When Ni5ZnGa2 (Cmmm) is calculated with DFT (r2SCAN), the Bader volume averaged over Ni sites is 11.5 Å³, the Bader volume averaged over Zn sites is 10.9 Å³ and the Bader volume averaged over Ga sites is 11.4 Å³.
We ran DFT (r2SCAN) on alpha-Cs2MoO4 (Pnma) and found that its Bader volume averaged over Cs sites is 36.2 Å³, its Bader volume averaged over Mo sites is 11.2 Å³ and its Bader volume averaged over O sites is 19.7 Å³.
When cubic In1 Pd1 Y4 (F4̄3m, No. 216) is calculated with DFT (r2SCAN), the Bader volume averaged over Y sites is 21.8 Å³, the Bader volume averaged over Pd sites is 36.5 Å³ and the Bader volume averaged over In sites is 38.4 Å³.
When rhombohedral Co9 Mg2 Sc1 (R3̄m, No. 166) is calculated with DFT (r2SCAN), the Bader volume averaged over Sc sites is 10.9 Å³, the Bader volume averaged over Mg sites is 5.6 Å³ and the Bader volume averaged over Co sites is 15.0 Å³.